formula; space group; system; experiment; functional; result
ZnSiS3; Cc; +1.5% uniaxial strain along [001]; -; PBE; electron band mass 0.65 m₀
SbFeO3; R3m; +4.5% uniaxial strain along [1-100], other dimensions held; -; PET-OMat-S (machine-learned potential); "strain energy E_s 14.50 meV/atom; uniaxial stress (tension positive) 7.158 GPa"
LaYFe2O6; P4/mmm; -; -; SevenNet-0 (machine-learned potential); frequency of the lowest Γ-point optical mode (negative values denote imaginary frequencies) -271.1 cm^-1
MnHgO2; P6_3/mmc; -; -; PBE+U; "a 3.001 Å; lattice constant c 29.81 Å"
HfGe2SiO8; Cmmm; +3.6% uniaxial strain along [010]; -; PBE; electron band mass 0.32 m₀
PbSrSn2O6; P4/mmm; -; -; PBE; electron band mass 0.24 m₀
CrSO3F; Pnma; -; -; r2SCAN; max. atomic spin moment m_s 4.370 μB
rock-salt VN; Fm-3m; -; Debye temperature = 527 K (NaCl type, 298 K, diffraction, X-ray Debye-Waller factors); GFN1-xTB (tight binding); "longitudinal sound speed in the polycrystalline material 5.836 km/s; aggregate shear-wave velocity V_S 2.679 km/s; Θ_D (elastic) 443.3 K"